Calculated properties

Lu2ScCo3C6 (C2) by MACE-MPA-0 (machine-learned potential) -> K0 190 GPa
Ca4Ga2IrRu3Si2 (Fmm2) by DFT-PBEsol -> K0 62 GPa
Nb4AsP3 (C2) by PET-OMAD-S (machine-learned potential) -> K0 173 GPa
TaNbMo6 (P4/mmm) by PET-OMat-S (machine-learned potential) -> K0 233 GPa
Cd4GeO8Si (F-43m) by DFT-PBEsol -> K0 162 GPa
Al2Se4Te (I4/m) by SOGGA -> K0 28 GPa
AlBiCdSe (R3m) by DFT-r2SCAN -> K0 47 GPa
Ag2MgSe4Si (I-42m) by PET-MAD-S 1.6 (machine-learned potential) -> K0 52 GPa
Ti2WNbC4 (P4mm) by DFT-PBEsol -> K0 310 GPa
FeO6OsSr (P312) by DFT-PBEsol (remark: doubtful) -> K0 108 GPa
Al2Li2SSe3 (C2) by PET-OMAD-S+D3(BJ) (machine-learned potential) -> K0 44 GPa
MgSe3Zn2 (P31m) by PET-OMAD-S+D3(BJ) (machine-learned potential) -> K0 60 GPa
Sc6In2O (Fm-3m) by PET-OMAD-S (machine-learned potential) -> K0 77 GPa
Ga5P3Se3 (Pmm2) by DFT-PBEsol -> K0 56 GPa
AsMoSb (Cmc21) by DFT-PBEsol -> K0 134 GPa
As2SSe2 (R-3m) by PET-OMAD-S+D3(BJ) (machine-learned potential) -> K0 56 GPa